According to PBEsol, Cu on the Si site at the (103)[010] symmetric tilt grain boundary in C11b MoSi$_{2}$ (one segregated atom for every 0.99 nm² of boundary) (remark: not checked against measurements) has a segregation energy from a substitutional site in bulk MoSi2 (negative if bound) (most stable site) of -1.07 eV.

At the PBEsol level, W substituting for Mo at the coincidence interface of tetragonal MoSi2(110) with Ti-terminated TiN(111) (one solute atom per 0.71 nm², matched at 4:9 surface cells, rotated by 0.1°, TiN strained by 0.9% and 0.6%) (remark: not checked against measurements; an idealized interface, with no sites tried inside the TiN) shows a segregation energy from a substitutional site in bulk MoSi2 (negative if bound) (most stable site) of -0.05 eV.